First-principles data

tetragonal LaPt$_2$Al$_2$ (P4/nmm)
functional: SevenNet-0 (machine-learned potential)
compression modulus: 101 GPa

rhombohedral TiV$_3$C$_3$ (R3m), -3% biaxial strain in the (0001) plane
functional: GAM
volume: 9.7 Å³/atom

tetragonal Zr$_2$TiSi$_2$ (P4/mbm)
functional: DFT (r2SCAN)
theoretical band gap: 0.00 eV

Sn2Ge3C (P3m1)
functional: MACE-MPA-0 (machine-learned potential)
lowest zone-centre optic mode frequency (negative when imaginary): 41.90 1/cm